First-principles data

formula; symmetry; system; functional; result; measured
Ho2InGe2; P4/mbm; -; PBEsol; "average linear CTE at room temperature from full quasi-harmonic PBEsol calculations 16.4 10⁻⁶/K; proportion of the expansion from γ > 0 modes offset by γ < 0 modes at room temperature in PBEsol 0.0 %"; -
Mo2RuB2; Immm; -; r2SCAN; net spin moment 0.00 μB per atom; -
HoPd2Pb; P63/mmc; -; r2SCAN; "D_calc 11.75 g/cm³; ΔE vs. competing phases 25 meV atom⁻¹; D(E_F) 0.48 per eV per atom"; -
ordered GaI0.5Cl3.5; C2; -; r²SCAN+D4; net spin moment 0.00 μB per atom; -
Zn3PIBr2; Pm; -; r²SCAN+rVV10; "D_calc 4.55 g/cm³; ΔE vs. competing phases 2 meV atom⁻¹; cohesive energy (E_coh) 2.54 eV per atom"; -
B8 BaO; -; -; r²SCAN+rVV10; ΔE_f -2.82 eV per atom; BaO (Fm-3m): formation enthalpy -548 kJ/mol (298.15 K)
K3NbMoO7; Cmc21; -; r2SCAN; net spin moment 0.00 μB per atom; -
MgAg2In; Fm-3m; -; r2SCAN; "D_calc 7.87 g/cm³; ΔE vs. competing phases -9 meV atom⁻¹; cohesive energy (E_coh) 2.62 eV per atom; D(E_F) 0.20 per eV per atom"; -
PtZnSn; F-43m; wavelength: 633, thickness: 10; r2SCAN; "smallest principal plasma frequency ħω_p 8.10 eV; reflectance (633 nm) 85 %; plasmonic figure of merit −ε′/ε″ at 633 nm 3.08; L* value 88; a* (CIE 1976 L*a*b*) -1; CIE b* 39"; -
Cu4Te4I; Immm; -; r²SCAN+rVV10; volume per atom 24.3 Å³ per atom; -
KPd3As4; P6/mmm; -; r2SCAN; ΔE_f -0.27 eV per atom; -
Mg2NbN3; Cm; -; r2SCAN; volume per atom 10.5 Å³ per atom; -
ScHS; P-6m2; -; r²SCAN+D4, averaged at 300 K; mean hole effective mass m_h* 0.16 mₑ; -
Li2Hg2Te3; Imm2; -; r²SCAN+rVV10; ΔE_f -0.45 eV per atom; -
Th3NiGa2Al3; P-62m; -; r2SCAN; "D_calc 8.40 g/cm³; ΔE vs. competing phases 45 meV atom⁻¹; cohesive energy (E_coh) 4.91 eV per atom; D(E_F) 0.55 per eV per atom"; -
CaMgPt2; P4/mmm; -; r2SCAN; "D_calc 10.55 g/cm³; ΔE vs. competing phases 96 meV atom⁻¹; cohesive energy (E_coh) 4.64 eV per atom; D(E_F) 0.32 per eV per atom"; -
Y2PtZn; Fm-3m; wavelength: 633, thickness: 10; PBEsol, for the best-conducting or the mean polarisation; E_pl of the lowest plasmon mode (best-conducting or average polarization) 11.98 eV; -
Na3BO3; P-62m; -; r2SCAN; computed min. direct gap 4.48 eV; -
Rb3TlCl4; P4/mmm; -; r²SCAN+rVV10; "D_calc 4.35 g/cm³; ΔE vs. competing phases 2 meV atom⁻¹; cohesive energy (E_coh) 3.27 eV per atom"; -
LiMg4InSn; P4/mmm; wavelength: 250, thickness: 10; PBEsol; "smallest principal plasma frequency ħω_p 3.30 eV; intermediate-to-maximum principal plasma frequency ratio 1; reflectance (250 nm) 78 %; plasmonic figure of merit −ε′/ε″ at 250 nm 2.72; L* value 88; a* (CIE 1976 L*a*b*) -4"; -
KNbN2; Pna21; -; HSE06; computed band-gap energy 2.94 eV; -
ordered Cs0.5Li0.5Cl; P4/nmm; -; PBEsol; "proportion of the expansion from γ > 0 modes offset by γ < 0 modes at room temperature in PBEsol 2 %; adiabatic temperature rise per unit pressure at room temperature (PBEsol) 29.1 K/GPa"; -
Au2PbSb; Pmc21; -; PBEsol; ΔE_f -0.05 eV per atom; -
Lu3(BO3)(CO3)3; R32; -; r2SCAN; ΔE_f -2.61 eV per atom; -